DFT results

Within PBEsol, AlB5As6 in Pm is found to have an a of 6.074 Å, a cell length b of 3.468 Å and a cell length c of 8.585 Å.

Within PET-OMAD-S (machine-learned potential), Tl-site Bi in Tl1 Zr3 in Pm3̄n (substitution level 1/8) is found to have an energy of substitution of -0.65 eV.